Calculated properties

caesium auride oxide in P6_3/mmc by r2SCAN+rVV10 → highest value of the Brillouin figure n⁷p²/(ρv) 842 10⁻⁹ m² s/kg, pressure derivative of the average refractive index (dn/dP) 62.42 10⁻³ per GPa, maximum M2 (longitudinal acoustic mode) 115.62 10⁻¹⁵ s³/kg
Cs2MgH4 in I4/mmm by r2SCAN+rVV10 → highest value of the Brillouin figure n⁷p²/(ρv) 224.9 10⁻⁹ m² s/kg, pressure derivative of the average refractive index (dn/dP) 27.52 10⁻³ per GPa, highest photoelastic stress coefficient 8.1 per TPa, maximum M2 (longitudinal acoustic mode) 19.23 10⁻¹⁵ s³/kg